{"compound": "Ca1 Ge1 Pd2", "space_group": "#63", "method": "DFT-r2SCAN", "electric field gradient (EFG) V_zz at calcium nuclei [×10²¹ V/m²]": 2.21, "EFG asymmetry (Ca)": 0.23, "Ca quadrupolar coupling constant C_Q (absolute value) [MHz]": 2.18, "highest ν_NQR(Ca) [MHz]": 0.464, "electric field gradient (EFG) V_zz at palladium nuclei [×10²¹ V/m²]": -4.10, "EFG asymmetry (Pd)": 0.06}
{"compound": "CsMnSbSe3", "space_group": "Cmc21", "method": "r²SCAN+rVV10", "Mn–Se nearest-neighbor distance [Å]": 2.50, "Sb–Se nearest-neighbor distance [Å]": 2.68, "Cs–Se nearest-neighbor distance [Å]": 3.62}
{"compound": "Cl6 K1 Pu1 Rb1", "space_group": "#9", "method": "r²SCAN+U", "average Rb Bader charge [e]": 0.89, "average K Bader charge [e]": 0.90, "average Pu Bader charge [e]": 2.28, "average Cl Bader charge [e]": -0.68}
{"compound": "Co3Pt", "space_group": "Imm2", "expt.": "Co3Pt (phase not stated): saturation magnetisation 1.382 T", "method": "DFT-r2SCAN", "μ_0M [T]": 1.46, "spin polarization at the Fermi level [%]": -62}
{"compound": "Br5 Ce1 K1", "space_group": "#15", "method": "r²SCAN+rVV10", "electron effective mass along the c axis [m₀]": 41}
{"compound": "Fe4Rh2Pd3", "space_group": "P-3m1", "method": "DFT-r2SCAN", "mean Bader atomic volume of iron [Å3]": 10.6, "mean Bader atomic volume of rhodium [Å3]": 16.9, "mean Bader atomic volume of palladium [Å3]": 16.2}
{"compound": "KNaCa2Br6", "space_group": "R3", "method": "r²SCAN+rVV10 shifted to the HSE06 gap", "photon energy at which the direct absorption coefficient reaches 1 μm⁻¹ [eV]": 5.88, "theoretical optical absorption onset relative to E_g [eV]": 0.06, "photon energy at which the direct absorption coefficient reaches 10 μm⁻¹ [eV]": 6.50, "direct-transition absorption coefficient α(589 nm) [per μm]": 0.00, "ideal solar conversion efficiency of a 0.5 micron thick PV cell without phonon-assisted absorption [%]": 0.0}
{"compound": "Cr1 Ni14 Zn1", "space_group": "#123", "method": "DFT-r2SCAN", "heat of formation [eV/atom]": -0.01}
{"compound": "Ba5 Li1 Nb4 O15", "space_group": "#166", "method": "DFT-r2SCAN", "electric field gradient (EFG) V_zz at lithium nuclei [×10²¹ V/m²]": -0.03}
{"compound": "Ba2ErCl7", "space_group": "P21/c", "method": "r²SCAN+rVV10", "effective mass of electrons [m₀]": 6.50}
{"compound": "Sc8NiGa2", "space_group": "C2/m", "method": "DFT-r2SCAN", "Sc-3d N(E_F) per eV per Sc atom": 0.91, "Ni-3d N(E_F) per eV per Ni atom": 0.32, "Ga-4s N(E_F) per eV per Ga atom": 0.008, "Ga-4p N(E_F) per eV per Ga atom": 0.20}
{"compound": "CoPdRh2O6", "space_group": "Cmmm", "method": "r²SCAN+U", "Im ε_inter at ħω = 3 eV": 8.0, "Im ε_inter at ħω = 5 eV": 7.6}